HSE06 on r²SCAN geometries gives an In atom (neighbours O at 2.08, 2.14, 2.21 and 2.30 Å; H at 1.73 Å; nearest metal Zn at 3.23 Å; 1.73 Å from the defect) at interstitial H (charge -1; as H on metal; nearest metals In at 1.7 Å, Ga at 1.9 Å, Ga at 2.9 Å, In at 3.4 Å and In at 3.5 Å) in InGaZnO4 with an amorphous structure (remark: such values missed their lab check, which had only other elements; a learned potential made the glass; usually not the lowest form at this charge) a quadrupole coupling C_Q of ¹¹⁵In of -441 MHz and a field-gradient asymmetry η of 0.23.